DFT results

Task: estimate the PET-OMAD-S (machine-learned potential) result for ZrAl3-type Pd3In (relaxed from I4/mmm polymorph 1).
Answer: B0 161 GPa

Q: What does PBE give for RhCo intermetallic (space group #187) (under biaxial strain of +2.4% in the (10-10) plane)?
A: The DOS near EF (about ±0.2 eV) is 1.048 states/eV per atom, the Fermi velocity averaged over the Fermi surface is 3.709 10⁵ m/s, the spin polarization near the Fermi level is -28.12 % and the largest local spin magnetic moment μ_spin is 2.008 μ_B.

Q: What does PBE give for MnFePd intermetallic (space group #107) (lattice fixed to that of MnFeNi)?
A: The net spin moment is 0.00 μ_B/atom.

Task: estimate the LDA result for tantalum chromium nitride (Ta2CrN3) (space group #71) (remark: doubtful: it includes the strain energy of another functional's geometry).
Answer: ΔHf -1.35 eV per atom